Simulation summary

Within r2SCAN+U and HSE06, Mg2O6SnV [P1] is found to have a maximum thickness-shear-mode (TSM) coupling coefficient k² of 9.7 %, a largest effective transverse piezoelectric coefficient of a clamped film of 1.47 C/m² and a largest energy harvesting figure of merit e31,f²/ε of 10.8 GPa. OSZn2 [I-42d] was studied in r2SCAN, where its maximum thickness-shear-mode (TSM) coupling coefficient k² equals 3.5 %, its largest effective transverse piezoelectric coefficient of a clamped film equals 0.43 C/m² and its largest energy harvesting figure of merit e31,f²/ε equals 2.2 GPa. Within r2SCAN+U and HSE06, O3TiY [Cc] is found to have a maximum thickness-shear-mode (TSM) coupling coefficient k² of 3.1 %, a largest effective transverse piezoelectric coefficient of a clamped film of 0.92 C/m² and a largest energy harvesting figure of merit e31,f²/ε of 4.4 GPa. O6PtTeZn [P4_2nm] was studied in r2SCAN, where its maximum thickness-shear-mode (TSM) coupling coefficient k² equals 0.4 %, its largest effective transverse piezoelectric coefficient of a clamped film equals 0.29 C/m² and its largest energy harvesting figure of merit e31,f²/ε equals 0.79 GPa. CuGa5Te8 [C2] was studied in r2SCAN+rVV10 and r2SCAN, where its maximum thickness-shear-mode (TSM) coupling coefficient k² equals 0.1 %, its largest effective transverse piezoelectric coefficient of a clamped film equals 0.07 C/m² and its largest energy harvesting figure of merit e31,f²/ε equals 0.05 GPa. Within r2SCAN+rVV10 and r2SCAN, Bi2Se2Te [R3m] is found to have a maximum thickness-shear-mode (TSM) coupling coefficient k² of 1.2 %, a largest effective transverse piezoelectric coefficient of a clamped film of 0.47 C/m² and a largest energy harvesting figure of merit e31,f²/ε of 0.3 GPa. Within r2SCAN+rVV10 and r2SCAN, AgInSTe [Cc] is found to have a maximum thickness-shear-mode (TSM) coupling coefficient k² of 3.0 %, a largest effective transverse piezoelectric coefficient of a clamped film of 0.32 C/m² and a largest energy harvesting figure of merit e31,f²/ε of 1.0 GPa. CdN2Si [I-42d] was studied in r2SCAN, where its maximum thickness-shear-mode (TSM) coupling coefficient k² equals 2.7 %, its largest effective transverse piezoelectric coefficient of a clamped film equals 0.60 C/m² and its largest energy harvesting figure of merit e31,f²/ε equals 3.8 GPa. CuGeNO [Pmc2_1] was studied in r2SCAN, where its maximum thickness-shear-mode (TSM) coupling coefficient k² equals 5.2 %, its largest effective transverse piezoelectric coefficient of a clamped film equals 0.50 C/m² and its largest energy harvesting figure of merit e31,f²/ε equals 4.1 GPa. wurtzite gallium phosphide [P6_3mc] was studied in r2SCAN, where its maximum thickness-shear-mode (TSM) coupling coefficient k² equals 0.1 %, its largest effective transverse piezoelectric coefficient of a clamped film equals 0.07 C/m² and its largest energy harvesting figure of merit e31,f²/ε equals 0.1 GPa. aeschynite-type CrO6WY was studied in r2SCAN+U and HSE06, where its maximum thickness-shear-mode (TSM) coupling coefficient k² equals 1.3 %, its largest effective transverse piezoelectric coefficient of a clamped film equals 0.47 C/m² and its largest energy harvesting figure of merit e31,f²/ε equals 1.6 GPa. HfO12P3Ta [R3c] was studied in r2SCAN, where its maximum thickness-shear-mode (TSM) coupling coefficient k² equals 0.1 %, its largest effective transverse piezoelectric coefficient of a clamped film equals 0.10 C/m² and its largest energy harvesting figure of merit e31,f²/ε equals 0.13 GPa. Within r2SCAN+rVV10 and r2SCAN, AgInMg2Se4 [I-42m] is found to have a maximum thickness-shear-mode (TSM) coupling coefficient k² of 3.1 %, a largest effective transverse piezoelectric coefficient of a clamped film of 0.25 C/m² and a largest energy harvesting figure of merit e31,f²/ε of 0.9 GPa. Within r2SCAN and PBEsol+U, Cu2CoSnS4 [I-42m] is found to have a maximum thickness-shear-mode (TSM) coupling coefficient k² of 0.0 %, a largest effective transverse piezoelectric coefficient of a clamped film of 0.05 C/m² and a largest energy harvesting figure of merit e31,f²/ε of 0 GPa. Within r2SCAN, Bi4Hf3Pd4 [I-42m] is found to have a maximum thickness-shear-mode (TSM) coupling coefficient k² of 0.1 %, a largest effective transverse piezoelectric coefficient of a clamped film of 0.11 C/m² and a largest energy harvesting figure of merit e31,f²/ε of 0.06 GPa. Within r2SCAN, irarsite (IrAsS) [P213] is found to have a maximum thickness-shear-mode (TSM) coupling coefficient k² of 0.0 %, a largest effective transverse piezoelectric coefficient of a clamped film of 0.10 C/m² and a largest energy harvesting figure of merit e31,f²/ε of 0.06 GPa. H4MgNiYb [P2_13] was studied in r2SCAN, where its maximum thickness-shear-mode (TSM) coupling coefficient k² equals 0.1 %, its largest effective transverse piezoelectric coefficient of a clamped film equals 0.11 C/m² and its largest energy harvesting figure of merit e31,f²/ε equals 0.03 GPa. Within r2SCAN, β-gallium nitride is found to have a maximum thickness-shear-mode (TSM) coupling coefficient k² of 0.9 %, a largest effective transverse piezoelectric coefficient of a clamped film of 0.36 C/m² and a largest energy harvesting figure of merit e31,f²/ε of 1.4 GPa. Within r2SCAN, Cu3Se3TaTe [R3m] is found to have a maximum thickness-shear-mode (TSM) coupling coefficient k² of 1.0 %, a largest effective transverse piezoelectric coefficient of a clamped film of 0.16 C/m² and a largest energy harvesting figure of merit e31,f²/ε of 0.38 GPa. Within r2SCAN+rVV10 and r2SCAN, Be2MgTe3 [Cc] is found to have a maximum thickness-shear-mode (TSM) coupling coefficient k² of 0.1 %, a largest effective transverse piezoelectric coefficient of a clamped film of 0.06 C/m² and a largest energy harvesting figure of merit e31,f²/ε of 0.1 GPa. P2S6SbTl [P2_1] was studied in r2SCAN+rVV10 and r2SCAN, where its maximum thickness-shear-mode (TSM) coupling coefficient k² equals 3.9 %, its largest effective transverse piezoelectric coefficient of a clamped film equals 0.31 C/m² and its largest energy harvesting figure of merit e31,f²/ε equals 0.54 GPa. Within r2SCAN+rVV10 and r2SCAN, AsInS4 [I-4] is found to have a maximum thickness-shear-mode (TSM) coupling coefficient k² of 2.2 %, a largest effective transverse piezoelectric coefficient of a clamped film of 0.31 C/m² and a largest energy harvesting figure of merit e31,f²/ε of 1.0 GPa. Within r2SCAN, Ca3Lu4O9 [R3] is found to have a maximum thickness-shear-mode (TSM) coupling coefficient k² of 2.7 %, a largest effective transverse piezoelectric coefficient of a clamped film of 0.59 C/m² and a largest energy harvesting figure of merit e31,f²/ε of 2.6 GPa. β-lithium phosphate [Pmn2_1] was studied in r2SCAN, where its maximum thickness-shear-mode (TSM) coupling coefficient k² equals 6.7 %, its largest effective transverse piezoelectric coefficient of a clamped film equals 0.52 C/m² and its largest energy harvesting figure of merit e31,f²/ε equals 5.1 GPa. Within r2SCAN+rVV10 and r2SCAN, AlCuGa4Te8 [P-42m] is found to have a maximum thickness-shear-mode (TSM) coupling coefficient k² of 0.1 %, a largest effective transverse piezoelectric coefficient of a clamped film of 0.06 C/m² and a largest energy harvesting figure of merit e31,f²/ε of 0.03 GPa. AlIn3Sb4 [P-43m] was studied in r2SCAN+rVV10 and r2SCAN, where its maximum thickness-shear-mode (TSM) coupling coefficient k² equals 0.3 %, its largest effective transverse piezoelectric coefficient of a clamped film equals 0.10 C/m² and its largest energy harvesting figure of merit e31,f²/ε equals 0.1 GPa. AlInSeTe3Zn [P1] was studied in r2SCAN+rVV10 and r2SCAN, where its maximum thickness-shear-mode (TSM) coupling coefficient k² equals 0.7 %, its largest effective transverse piezoelectric coefficient of a clamped film equals 0.13 C/m² and its largest energy harvesting figure of merit e31,f²/ε equals 0.17 GPa. Within r2SCAN+rVV10 and r2SCAN, Ag2In2SiSe6 [Cc] is found to have a maximum thickness-shear-mode (TSM) coupling coefficient k² of 2.3 %, a largest effective transverse piezoelectric coefficient of a clamped film of 0.23 C/m² and a largest energy harvesting figure of merit e31,f²/ε of 0.51 GPa. Within r2SCAN+rVV10 and r2SCAN, Ag3NbSe4 [P-43m] is found to have a maximum thickness-shear-mode (TSM) coupling coefficient k² of 1.3 %, a largest effective transverse piezoelectric coefficient of a clamped film of 0.11 C/m² and a largest energy harvesting figure of merit e31,f²/ε of 0.22 GPa. Within r2SCAN+U and HSE06, RbS8V5 [Cm] is found to have a maximum thickness-shear-mode (TSM) coupling coefficient k² of 1.7 %, a largest effective transverse piezoelectric coefficient of a clamped film of 0.74 C/m² and a largest energy harvesting figure of merit e31,f²/ε of 3.7 GPa. Within r2SCAN+U and HSE06, Zn2MnF6 [R3] is found to have a maximum thickness-shear-mode (TSM) coupling coefficient k² of 2.0 %, a largest effective transverse piezoelectric coefficient of a clamped film of 0.31 C/m² and a largest energy harvesting figure of merit e31,f²/ε of 1.8 GPa. Cu2CdSiSe2S2 [Fmm2] was studied in r2SCAN, where its maximum thickness-shear-mode (TSM) coupling coefficient k² equals 2.2 %, its largest effective transverse piezoelectric coefficient of a clamped film equals 0.27 C/m² and its largest energy harvesting figure of merit e31,f²/ε equals 0.8 GPa.